First-principles data

DFT (r2SCAN) predicts that Li3ClIBr [Cc, #9] has a mean electron mass of 0.42 m_e.